- Σ = 9 (552)_1/(-1-12)_2 asymmetrical tilt boundary about [1-10] in f.c.c. copper: r²SCAN (remark: may depend on the cell's size) largest cavity radius, center to nearest nucleus 2.07 angstrom
- Σ3 [1-10] (441)/(225) asymmetrical tilt grain boundary in bcc molybdenum: r²SCAN largest cavity radius, center to nearest nucleus 2.13 angstrom